{"formula": "bare RuAl(110)", "case": "surface Ru atom (bonded to H, 6 Al and 4 Ru; level with the adsorbate-free surface's top heavy atom; one of 2 alike) beside reacted H2S (split into S (on Al and Ru) and 2 × H (on Ru)), coverage 1.00 per nm²", "xc": "RPBE ΔSCF on r²SCAN+rVV10 geometries", "remark": "its lab check passed, but had no case like this; other products may be lower", "core-level Ru 3d5/2 binding-energy shift (relative to the substrate's own line) [eV]": -0.03}